Computed values

Formula & Symmetry & System & Method & Remark & Result \\
\hline
AgPt₄ (001) & C2/m, no. 12 & t_film = 6.0 Å & r²SCAN & - & computed band gap E_g 0.00 eV \\
Sc2PdCu & Fm-3m & neutral Pd vacancy, 32-atom cell & HSE & - & mean density of states in a window of roughly ±0.4 eV centred on E_F 0.555 states/eV per atom \\
YSiO (112̄0) & R3̄m, no. 166 & t_film = 3.8 Å & MACE-MPA-0 (machine-learned potential) & - & γ_surf 1.04 J m⁻² \\
Al₂In₃N₂P₃ (112̄0) & R3m, no. 160 & t_film = 7.6 Å & rMS-RPBEl & doubtful: it includes the strain energy of another functional's geometry & γ_surf 0.64 J m⁻² \\